crystal & space group & system & functional & remark & result \\
\hline
H occupying a subsurface interstitial site under ferromagnetic Co(0001) & - & least strongly bound atom of the H adlayer (14.7 nm⁻², 7 per cell), lowest-energy site at a depth of up to 2.15 Å, other adatoms remaining on the surface & rev-vdW-DF2 & - & signed vertical distance of H above the clean slab's top atoms -0.88 Å; shortest H–Co distance 1.74 Å; distance between H and its nearest H neighbour in the adsorbed layer 2.40 Å; H Bader charge -0.24 e; change in the slab's magnetic moment -2.3 μB \\
H loss from adsorbed SiH₄ to give SiH₃* and H* on the Ni/Si termination of NiSi(111) after preadsorption of 6.9 Cl atoms nm⁻² & - & in-plane cell area 1.16 nm² & RPBE//rev-vdW-DF2 & any barrier to entering the layer is left out & energy of the activated complex relative to the reactant in the gas phase 0.96 eV \\
step in which adsorbed CHCCHCHCCH₂C and adsorbed O react to give adsorbed CCH₂CCHCHCC and adsorbed OH on Ir(100) & - & - & RPBE//rev-vdW-DF2 & - & Ea relative to separately adsorbed reactants 1.43 eV \\
electron-impact fragmentation of TiCl₃(O₂CH) gas into the cation TiCl₂(O₂CH)⁺ and the atomic anion Cl⁻ & - & - & CCSD(T)//ωB97X-D3(BJ) & not checked against measurements; some of this molecule's thresholds have a large triples correction & thermodynamic threshold (T = 0 K) 8.04 eV \\
GaAs & F-43m, #216 & F_i at the 90° As-core Shockley partial, Burgers vector 1/6⟨112⟩, line along ⟨110⟩, glide plane (111), core structure: glide set, with the double-period reconstruction, one defect per 16.0 Å of line & HSE06 on r2SCAN geometries & the same calculation in r2SCAN missed its lab check in Si; includes the potential of a charged line, which depends on the cell & defect–dislocation binding energy at EF = EV + 0.25 eV, positive for attraction 1.00 eV; defect–dislocation binding energy at EF = EV + 1.11 eV, positive for attraction 1.04 eV \\
reaction SiH₃N(CH₃)₂* → N(CH₃)₂* + SiH₃* on Si-terminated tetragonal WSi₂(112) precovered with 9.6 CO per nm² & - & in-plane cell area 1.24 nm² & optB88-vdW//rev-vdW-DF2 & the same calculation in rev-vdW-DF2 missed its lab check on clean surfaces' barriers; the layer has a lower arrangement that the search missed; the surface itself rearranges; counts from the reactant's rearranged layer; the top may be too high, as its layer is in a higher form than the reactant's; the search may have missed a lower arrangement of the layer; may include a further rebuilding of the surface; the layer is metastable & energy of the activated complex relative to the reactant in the gas phase 0.50 eV \\
bare Cu(100) & - & C atom (bonded to O and 2 C, and to Cu of the surface; C-O 1.32 Å, C-C 1.39 to 1.52 Å, C-surface Cu 2.28 Å) of intact adsorbed hexafluoroacetylacetone (enol), coverage 0.99 per nm² & r2SCAN on r2SCAN+rVV10 geometries & - & ground-state Bader charge of C 0.67 e; QTAIM charge of C in the presence of the core hole, including the hole's charge -0.51 e; gain in QTAIM electron population of the adsorbate due to the core hole (exaggerates the charge transfer) 0.78 \\
corundum (Al₂O₃) & - & magnesium-vacancy pair (MgAl–VAl), energetically preferred configuration in each charge state & HSE & the pair may not be bound; the supercell may bias an open shell's anisotropy; not checked against measurements & lowest principal value of the force dipole tensor at defect charge q = -2, Fermi level at the top of the valence band (positive when it dilates the crystal) 10.1 eV; middle eigenvalue of the elastic dipole tensor, charge state -2, EF at the valence band maximum (positive for lattice expansion) 17.5 eV; largest principal value of the elastic dipole tensor in charge state -2 with the Fermi level at the VBM (positive for lattice expansion) 21.7 eV \\